First-principles data

Crystal & Symmetry & System & Method & Energy of formation of the defect with the Fermi energy at the gap centre, in the growth limit that favours it [eV] \\
\hline
TaCu2AgTe2S2 & P2 & H interstitial defect & the study of a defect (r2SCAN, against HSE06's band edges) & 2.07 \\
Sc3Mg4Sb2N9 & C2/m & Zn substitutional on Sc & the study of a defect (r2SCAN+rVV10, against HSE06's band edges) & 0.72 \\
GaZnPS & Pmn2_1 & Cu substitutional on Zn & the study of a defect (r2SCAN, against HSE06's band edges, with one trapped carrier's self-interaction removed) & -0.19 \\
ScSiTe3 & R-3 & H interstitial defect & the study of a defect (r2SCAN+rVV10, against HSE06's band edges) & 1.63 \\